formula	symmetry	case	theory	remark	result
alpha-quartz SiO2	No. 154	V_O-Mg_Si associate, charge -1, spin 1/2, about C1 symmetry, nucleus: O with 1 Si at 1.55 Å and 1 Mg at 1.82 Å, 4.28 Å from the atom with the most spin	hybrid DFT (HSE06)	-	isotropic ¹⁷O hyperfine coupling a -2.72 MHz; axial ¹⁷O hyperfine coupling b (A∥ = a + 2b) -1.31 MHz; quadrupole coupling eQVzz/h of ¹⁷O -2.49 MHz; field-gradient asymmetry η 0.50; net spin on the atom (in its Voronoi cell) 0.008 electrons; net p spin on the atom (in its PAW sphere) 0.006 electrons
α-Al2O3	R-3c	P on Al's site, charge -3, spin 1/2, about C1 symmetry, nucleus: O with 4 Al at 1.83 to 2.00 Å, 2.82 Å from the atom with the most spin	PBEsol on HSE06 geometries	this charge is never the stable one	isotropic ¹⁷O hyperfine coupling a -58.0 MHz; axial ¹⁷O hyperfine coupling b (A∥ = a + 2b) -6.16 MHz; quadrupole coupling eQVzz/h of ¹⁷O 2.02 MHz; net spin on the atom (in its Voronoi cell) 0.062 electrons
m-HfO2	-	Ti_i, charge +1, spin 1/2, about Ci symmetry, nucleus: O with 4 Hf at 2.14 to 2.24 Å, 4.81 Å from the atom with the most spin, mean of 2 alike	DD-PBE0 on HSE06 geometries	-	isotropic ¹⁷O hyperfine coupling a -1.16 MHz; axial ¹⁷O hyperfine coupling b (A∥ = a + 2b) -0.27 MHz; quadrupole coupling eQVzz/h of ¹⁷O -0.77 MHz; net spin on the atom (in its Voronoi cell) 0.001 electrons
monoclinic ZrO2	No. 14	O_i-O_i associate, charge +1, spin 1/2, about C1 symmetry, nucleus: O with 1 O at 1.45 Å and 3 Zr at 2.19 to 2.30 Å, part of the defect, 4.73 Å from the atom with the most spin	r2SCAN on HSE06 geometries	in a test radical the isotropic part was over 25% off the all-electron value	isotropic ¹⁷O hyperfine coupling a 0.09 MHz; axial ¹⁷O hyperfine coupling b (A∥ = a + 2b) -0.09 MHz
Si2N2O	No. 36	V_O-C_N associate, charge 0, spin 1/2, about C1 symmetry, nucleus: O with 2 Si at 1.63 Å, 2.89 Å from the atom with the most spin	r2SCAN on HSE06 geometries	in a test radical the isotropic part was over 25% off the all-electron value	isotropic ¹⁷O hyperfine coupling a -6.56 MHz; axial ¹⁷O hyperfine coupling b (A∥ = a + 2b) -2.90 MHz
ordered Hf0.5Zr0.5O2	No. 7	V_O, polar orthorhombic phase, Hf and Zr in alternate (001) planes, charge -1, spin 1/2, on the O site with 2 Hf and 2 Zr at a mean 2.19 Å, about C1 symmetry, nucleus: O with 2 Zr at 2.01 to 2.22 Å and 1 Hf at 2.08 Å, 2.22 Å from the atom with the most spin	hybrid DFT (HSE06)	-	isotropic ¹⁷O hyperfine coupling a -9.36 MHz; axial ¹⁷O hyperfine coupling b (A∥ = a + 2b) -3.18 MHz; quadrupole coupling eQVzz/h of ¹⁷O 1.71 MHz; field-gradient asymmetry η 0.58; net spin on the atom (in its Voronoi cell) 0.048 electrons; net s spin on the atom (in its PAW sphere) 0.001 electrons
InGaZnO4	No. 10	Zn_In, Ga and Zn ordered in rows, charge +1, spin 1, on the In site with 6 O at a mean 2.19 Å, about Cs symmetry, nucleus: O with 2 Zn at 2.04 to 2.05 Å and 2 In at 2.16 to 2.22 Å, 2.61 Å from the atom with the most spin, mean of 2 alike	PBEsol on HSE06 geometries	-	isotropic ¹⁷O hyperfine coupling a -6.53 MHz; axial ¹⁷O hyperfine coupling b (A∥ = a + 2b) -13.1 MHz; quadrupole coupling eQVzz/h of ¹⁷O -2.63 MHz; net spin on the atom (in its Voronoi cell) 0.197 electrons
ZnO	-	vanadium-for-Zn substitution, charge +2, spin 1/2, about Cs symmetry, nucleus: O with 1 V at 1.80 Å and 3 Zn at 2.10 to 2.17 Å, 1.8 Å from the atom with the most spin	r2SCAN on HSE06 geometries	in a test radical the isotropic part was over 25% off the all-electron value	isotropic ¹⁷O hyperfine coupling a 1.74 MHz; axial ¹⁷O hyperfine coupling b (A∥ = a + 2b) -5.09 MHz
bixbyite In2O3	Ia-3	interstitial O, charge -1, spin 1/2, about C1 symmetry, nucleus: O with 4 In at 2.14 to 2.21 Å, 2.67 Å from the atom with the most spin	r2SCAN on HSE06 geometries	this charge is never the stable one; in a test radical the isotropic part was over 25% off the all-electron value	isotropic ¹⁷O hyperfine coupling a -10.7 MHz; axial ¹⁷O hyperfine coupling b (A∥ = a + 2b) -8.54 MHz
zircon-type HfSiO4	-	V_O, charge -3, spin 1/2, about Cs symmetry, nucleus: O with 1 Si at 1.78 Å and 2 Hf at 2.05 to 2.17 Å, 3.79 Å from the atom with the most spin, mean of 2 alike	DD-PBE0 on HSE06 geometries	the state is in doubt	isotropic ¹⁷O hyperfine coupling a -21.8 MHz; axial ¹⁷O hyperfine coupling b (A∥ = a + 2b) -1.62 MHz; quadrupole coupling eQVzz/h of ¹⁷O 2.52 MHz; net spin on the atom (in its Voronoi cell) 0.016 electrons